Simulation summary

1. isolated neutral P–Tl atom pair, most stable electronic state found within the spin-unrestricted approach: scalar-relativistic r2SCAN expectation value of the total spin-squared operator S² at r = 1.2 Å 0.00, expectation value of the total spin-squared operator S² at r = 1.3 Å 0.00, expectation value of the total spin-squared operator S² at r = 1.4 Å 0.00, expectation value of the total spin-squared operator S² at r = 1.5 Å 0.00, expectation value of the total spin-squared operator S² at r = 1.6 Å 0.00, expectation value of the total spin-squared operator S² at r = 1.8 Å 0.00
2. gas-phase ion-pair dissociation e⁻ + CH2(SiCl3)2 → SiCl3CH2SiCl2⁺ (rearranged) + Cl⁻ + e⁻, parent molecule: bis(trichlorosilyl)methane: ωB97M-V//ωB97X-D3(BJ) (remark: not checked against measurements) 0 K thermochemical limit for the reaction 7.84 eV
3. Ir (No. 225), Ta substituting for Ir at the (111) coherent twin boundary: r2SCAN Bader charge on Ta at the site closest to the fault plane 1.75 e, nearest-neighbor distance of Ta on the site nearest the fault plane 2.712 Å, tantalum Bader net charge away from the fault (bulk-like site) 1.76 e, distance between Ta and its closest neighboring atom, far from the fault 2.712 Å, defect relaxation volume away from the fault, in the bulk-like region 2.8 Å^3
4. Nb2B3 (Cmcm): HSE06 (remark: not checked against measurements) combined area of the spin-up and spin-down Fermi surfaces 27.9 Å⁻², average carrier speed at the Fermi level 7.88 ×10⁵ m/s, N(EF) 0.240 states/(eV atom)
5. initially bare Cu(111), after adsorbing 13.7 S per nm², 0.66 nm² cell: r2SCAN+rVV10 (remark: a rebuilt layer, which a real surface needn't reach; from a provisional projection) initial mean ICOHP of intact Cu–Cu backbonds, surface Cu later bonded to 1 added S -0.83 eV, ⟨ICOHP⟩ of intact Cu–Cu backbonds, after modification, surface Cu with 1 added S -0.80 eV
6. gas-phase dissociative ionization e⁻ + GeMeCl3 → GeMeCl2⁺ + Cl + 2 e⁻: CCSD(T)//ωB97X-D3(BJ) (remark: not checked against measurements) 0 K thermochemical limit for the reaction 11.71 eV
7. reaction Rh(acac)3* → Rh(acac)2* + acac* on Al/Rh-terminated RhAl(110), acac: acetylacetonate: harmonic transition-state theory on RPBE//rev-vdW-DF2 (remark: DFT didn't follow the whole path; the reactant is unbound in this method, so this means little) log₁₀ of the forward rate constant kf (s⁻¹) at 200 °C 3.2, log₁₀ of the forward rate constant kf (s⁻¹) at 300 °C 4.9, log₁₀ of the forward rate constant kf (s⁻¹) at 400 °C 6.1
8. Ge–Ge bond scission by HF2⁻ in water for the germanium model cluster Ge(GeH3)2F–GeH3, 3 additional explicit H₂O, etchant at 1 mol L⁻¹, associative reaction path: ωB97M-V/SMD//B3LYP-D4 (remark: this method missed its lab check; the change with temperature is unreliable; ωB97M-V's barriers for Ge and SiGe are far above those from measured etch rates) overall free-energy barrier ΔG‡ (80 °C, largest climb from the reactants or any earlier minimum) 133.3 kJ/mol, log10 of the Eyring rate constant per bond (s⁻¹) at 80 °C and 1 M etchant -6.9
9. organosilicate glass (SiCOH) with 25% of the bridging O atoms replaced by CH2 (Si32C16O48H32 supercell), reaction Si-O + H2 → Si-H + H-O of one molecule with one Si-O bond, attack on Si bonded to 4 O, cleaving one typical 1.63 Å bond to O that bridges 2 Si at 144°: PBE0-D3(BJ) on r2SCAN+rVV10 geometries (remark: barely checked against measurements; the glass is a bond-switching model; probably about 0.2 eV too low, to judge by coupled cluster on molecules) saddle-point energy (isolated molecule + pristine glass taken as zero) 2.81 eV, E_act with respect to the molecule's most favorable state next to the bond 2.93 eV
10. CH3C adlayer on the Si-terminated MoSi2(112) surface (tetragonal phase), slab cell with a surface area of 1.24 nm²: optB88-vdW//rev-vdW-DF2 (remark: not checked against measurements; the surface itself rearranges) average formation energy per adsorbed species at 4.8 per square nanometre, relative to CH4 and H2 in the gas phase 1.49 eV, average formation energy per adsorbed species at 5.6 per square nanometre, relative to CH4 and H2 in the gas phase 1.57 eV, average formation energy per adsorbed species at 6.5 per square nanometre, relative to CH4 and H2 in the gas phase 1.65 eV, average formation energy per adsorbed species at 7.3 per square nanometre, relative to CH4 and H2 in the gas phase 1.73 eV, average formation energy per adsorbed species at 8.9 per square nanometre, relative to CH4 and H2 in the gas phase 2.01 eV
11. (101) face of alpha-cristobalite SiO2 carrying 4.9 hydroxyls per square nanometre as single silanols, Cl atom (bonded to Nb; Cl-Nb 2.26 Å) of intact adsorbed NbCl5, adsorbed at an areal density of 0.61/nm²: r2SCAN ΔSCF on r2SCAN+rVV10 geometries (remark: not checked against measurements) Cl 2p3/2 binding energy shift vs. Nb-bonded Cl in gaseous NbCl5 (Cl–Nb bond length 2.27 Å) -0.81 eV, initial-state part of the Cl 2p3/2 shift (relative to Cl bonded to Nb in gaseous NbCl5, 2.27 Å from its heavy neighbour) -0.10 eV, final-state (screening) part of the Cl 2p3/2 shift (relative to Cl bonded to Nb in gaseous NbCl5, 2.27 Å from its heavy neighbour) -0.71 eV
12. wurtzite AlN with La on 8.33% of the cation sites, with the dopants filling whole columns along c, stress-free, Al44La4N48 cell: PBEsol (remark: the same calculation in r2SCAN+rVV10 missed its lab check) k_t² 3.6 %
13. amorphous InGaZnO4 cooled from the melt at 3 K/ps, Zn atom (bonded to 4 O at 1.94 to 2.01 Å), quenched, defect-free, sample ID 3: LAK on r2SCAN geometries (remark: such values missed their lab check; a learned potential made the glass) ⁶⁷Zn quadrupolar coupling constant C_Q 15.9 MHz
14. regular Si–O bond near the interface between amorphous InGaZnO4 and amorphous SiO2 on top of it, 0.1 Å into the amorphous InGaZnO4 from interface 2, total charge 0, reaction: Si-O + H2 → Si-H + H-O: HISS (remark: one path at one site in one model; an end point may not be fully relaxed; the path dips below its start; the path dips below its end; the products have a lower arrangement; not checked against measurements) energy of reaction (final minus initial state) 1.32 eV
15. one N2 molecule on free-standing monolayer h-BN with a six-atom hole (one ring) whose 6 rim atoms each carry one H, in its physisorption well: r2SCAN+rVV10 theoretical HOMO–LUMO gap at the Γ point in a periodic sheet of 72 atoms 4.24 eV
16. Hf2Si (No. 140), interstitial chlorine (Cl_i): RPBE + defect scattering theory (remark: not checked against measurements) Δρ0,avg/c in the dilute limit 43.9 μΩ cm per at.%